Crystal & Case & Method & Isotropic hyperfine parameter a for ¹⁷O [MHz] & ¹⁷O dipolar hyperfine coupling T (A∥ = a$_{iso}$ + 2T) [MHz] & e²qQ/h for ¹⁷O [MHz] & Integrated spin magnetization in the atom's Voronoi volume [electrons] \\
\hline
monoclinic HfO$_2$ & defect pair of N at the O position and Sn at the Hf position, charge +2, spin 1/2, on the O site with 3 Hf at a mean 2.08 Å, about C1 symmetry, nucleus: O with 1 N at 1.39 Å and 3 Hf at 2.25 to 2.28 Å, 1.39 Å from the atom with the most spin & DD-PBE0 on HSE06 geometries & -11.9 & -21.4 & -11.5 & 0.114 \\